| Crystal | System | Method | Remark | Result |
|---|---|---|---|---|
| amorphous InGaZnO4 (cooled at 3 K/ps) | O atom (bonded to 1 In, 1 Ga and 1 Zn; 2.90 Å from the defect) at an O vacancy (charge 0; the missing O was bonded to 1 In, 1 Ga and 2 Zn; nearest metals Zn at 1.4 Å, Zn at 1.7 Å, In at 2.3 Å, Ga at 2.7 Å and Ga at 3.1 Å) | DFT (r2SCAN) | such values missed their lab check; a learned potential made the glass; includes a lasting rearrangement of the glass | quadrupole coupling C_Q of ¹⁷O -4.41 MHz; field-gradient asymmetry η 0.81 |
| amorphous Ga-Zn-O with Ga:Zn = 1:5 | O atom (bonded to 1 Ga and 2 Zn; 3.39 Å from the defect) at an O vacancy (charge 0; the missing O was bonded to 2 Ga and 1 Zn; nearest metals Ga at 1.4 Å, Ga at 1.6 Å, Zn at 1.7 Å, Zn at 3.3 Å and Zn at 3.4 Å) | DFT (r2SCAN) | such values missed their lab check; a learned potential made the glass | quadrupole coupling C_Q of ¹⁷O 3.52 MHz; field-gradient asymmetry η 0.76 |
| amorphous oxide with a metal composition of In:Ga:Zn = 1:1:2 | O atom (bonded to 2 In and 1 Zn; 3.87 Å from the defect) at interstitial H (charge +1; as a hydroxyl; nearest metals Ga at 2.5 Å, Zn at 2.6 Å, Zn at 2.6 Å, Ga at 2.7 Å and In at 2.7 Å) | DFT (r2SCAN) | such values missed their lab check; a learned potential made the glass | quadrupole coupling C_Q of ¹⁷O 5.41 MHz; field-gradient asymmetry η 0.61 |
| amorphous oxide with a metal composition of In:Ga:Zn = 4:2:3 | O atom (bonded to 3 In and 1 Zn; 3.77 Å from the defect) at an O vacancy (charge 0; the missing O was bonded to 4 In; nearest metals In at 2.2 Å, In at 2.2 Å, In at 2.4 Å, In at 2.4 Å and In at 3.1 Å) | LAK on r²SCAN geometries | such values missed their lab check; a learned potential made the glass | quadrupole coupling C_Q of ¹⁷O 3.65 MHz |
| amorphous oxide with a metal composition of In:Ga:Zn = 2:1:2 | O atom (neighbours In at 2.08 Å (which has 4 O), In at 2.10 Å (6 O), In at 2.12 Å (6 O); 3.67 Å from the defect) at interstitial H (charge -1; as H on metal; nearest metals In at 1.8 Å, Zn at 1.8 Å, In at 3.0 Å, Zn at 3.1 Å and Zn at 3.2 Å) | LAK on r²SCAN geometries | such values missed their lab check; a learned potential made the glass; usually not the lowest form at this charge | quadrupole coupling C_Q of ¹⁷O 4.22 MHz; field-gradient asymmetry η 0.46 |
| amorphous oxide with a metal composition of In:Ga:Zn = 1:3:2 | O atom (bonded to 2 Ga and 1 Zn; 3.46 Å from the defect) at an O vacancy holding one H (charge -1; as H on metal; the missing O was bonded to 3 Ga; nearest metals Ga at 1.4 Å, In at 2.1 Å, Zn at 2.4 Å, Ga at 3.3 Å and Ga at 3.4 Å) | HSE06 on r²SCAN geometries | such values missed their lab check; a learned potential made the glass; metals trap two of the electrons, and in HSE06 such forms are almost never as stable as charge +1 | quadrupole coupling C_Q of ¹⁷O 5.83 MHz |
| amorphous oxide with a metal composition of In:Ga:Zn = 10:1:1 | O atom (bonded to 3 In at 2.03 to 2.18 Å), non-defective cell, melt-quench realization 2 | LAK on r²SCAN geometries | such values missed their lab check; a learned potential made the glass | quadrupole coupling C_Q of ¹⁷O 5.34 MHz |
| amorphous Ga-Zn-O with Ga:Zn = 1:1 | O atom (bonded to 2 Ga and 1 Zn at 1.83 to 1.99 Å), non-defective cell, melt-quench realization 2 | HSE06 on r²SCAN geometries | such values missed their lab check; a learned potential made the glass | quadrupole coupling C_Q of ¹⁷O -4.88 MHz |
| amorphous Ga₂O₃ | O atom (bonded to 3 Ga; 1.85 Å from the defect) at an O vacancy (charge +2; the missing O was bonded to 3 Ga; nearest metals Ga at 1.8 Å, Ga at 2.2 Å, Ga at 2.4 Å, Ga at 2.4 Å and Ga at 3.2 Å) | DFT (r2SCAN) | such values missed their lab check; a learned potential made the glass; includes a lasting rearrangement of the glass | quadrupole coupling C_Q of ¹⁷O 6.34 MHz; field-gradient asymmetry η 0.35 |
| amorphous In-Ga-Zn oxide (In:Ga:Zn = 1:3:6) | O atom (bonded to 2 Ga and 1 Zn; 3.31 Å from the defect) at an O vacancy (charge +2; the missing O was bonded to 1 Ga and 3 Zn; nearest metals Zn at 2.0 Å, Zn at 2.5 Å, Zn at 2.7 Å, Ga at 2.8 Å and Ga at 3.1 Å) | HSE06 on r²SCAN geometries | such values missed their lab check; a learned potential made the glass; includes a lasting rearrangement of the glass; the sign means little, as η is near 1 | quadrupole coupling C_Q of ¹⁷O -5.96 MHz |
| amorphous In-Ga-Zn oxide (In:Ga:Zn = 2:1:1) | O atom (bonded to 1 In, 2 Ga and 1 Zn; 2.75 Å from the defect) at an O vacancy (charge 0; the missing O was bonded to 2 In and 1 Ga; nearest metals Ga at 1.6 Å, In at 1.9 Å, In at 2.6 Å, Zn at 2.7 Å and Zn at 2.9 Å) | DFT (r2SCAN) | such values missed their lab check; a learned potential made the glass | quadrupole coupling C_Q of ¹⁷O -3.12 MHz; field-gradient asymmetry η 0.38 |
| amorphous In-Zn oxide (In:Zn = 1:1) | O atom (bonded to 4 In; 2.81 Å from the defect) at interstitial H (charge +1; as a hydroxyl; nearest metals In at 2.6 Å, Zn at 2.6 Å, In at 2.7 Å, In at 2.9 Å and In at 3.0 Å) | HSE06 on r²SCAN geometries | such values missed their lab check; a learned potential made the glass; includes a lasting rearrangement of the glass | quadrupole coupling C_Q of ¹⁷O 3.25 MHz |
| amorphous In-Zn-O with In:Zn = 5:1 | O atom (bonded to 3 In and 1 Zn; 2.50 Å from the defect) at an O vacancy (charge +2; the missing O was bonded to 4 In; nearest metals In at 2.1 Å, In at 2.2 Å, In at 2.3 Å, In at 2.3 Å and In at 3.4 Å) | DFT (r2SCAN) | such values missed their lab check; a learned potential made the glass; includes a lasting rearrangement of the glass | quadrupole coupling C_Q of ¹⁷O 2.45 MHz; field-gradient asymmetry η 0.57 |
| amorphous In₂O₃ | O atom (bonded to 4 In at 2.11 to 2.23 Å), non-defective cell, melt-quench realization 2 | DFT (r2SCAN) | such values missed their lab check; a learned potential made the glass | quadrupole coupling C_Q of ¹⁷O -2.33 MHz; field-gradient asymmetry η 0.37 |
| amorphous In-Ga oxide (In:Ga = 2:1) | O atom (bonded to 3 In and 1 Ga; 3.28 Å from the defect) at interstitial H (charge -1; as a hydroxyl; nearest metals Ga at 2.4 Å, In at 2.5 Å, Ga at 2.6 Å, In at 2.6 Å and In at 2.7 Å) | LAK on r²SCAN geometries | such values missed their lab check; a learned potential made the glass; metals trap two of the electrons, and in HSE06 such forms are almost never as stable as charge +1 | quadrupole coupling C_Q of ¹⁷O -3.65 MHz |
| amorphous oxide with a metal composition of In:Ga:Zn = 2:2:1 | O atom (bonded to 2 In and 1 Zn at 1.89 to 2.05 Å), non-defective cell, melt-quench realization 2 | HSE06 on r²SCAN geometries | such values missed their lab check; a learned potential made the glass | quadrupole coupling C_Q of ¹⁷O 5.07 MHz |